Calculated properties

CoRuO<sub>4</sub> (I4<sub>1</sub>md) / r²SCAN+U / formation energy per atom: -1.15 eV/atom
LaFe<sub>2</sub>Ge<sub>2</sub> (I4/mmm) / DFT (r2SCAN) / formation energy per atom: -0.44 eV/atom
Na<sub>2</sub>BiSb (P2<sub>1</sub>/c) / r²SCAN+rVV10 / formation energy per atom: -0.39 eV/atom
KLaAlF<sub>7</sub> (C2/m) / r²SCANh / formation energy per atom: -4.02 eV/atom